{"formula": "Mn-Al compound Mn₃Al", "sg": "Fm3̄m", "xc": "WC", "remark": "not the ground state; doubtful: the run may have ended in a false, metastable or unconverged electronic or spin state", "DOS within ~0.2 eV of E_F [states/eV per atom]": 1.403, "average electron speed at the Fermi level [10⁵ m/s]": 1.561, "spin polarization near the Fermi level [%]": 24.99, "highest spin magnetic moment among all atomic sites [μB]": 0.879}